Computed values

Formula; Symmetry; Case; Functional; Result
rocksalt lutetium bismuthide; Fm3̄m; (001) slab, 15.3 Å film; DFT (LDA); workfunction 4.3 eV
TaNbP2; Pmm2; (110) surface, 8.2 Å film; DFT-PBEsol; DOS within ~0.2 eV of E_F 0.409 states/eV per atom
FeCo; -; (110)-oriented slab, about 10 Å thick; DFT-PBEsol; "lattice parameter a 2.811 Å; unit-cell edge length b 3.975 Å; mean nearest-neighbor separation 2.388 Å; out-of-plane distance between the outermost atoms 7.933 Å"
ordered HgTe₀.₇₅S₀.₂₅; P4̄3m; -; DFT-PBEsol; lattice parameter a 6.363 Å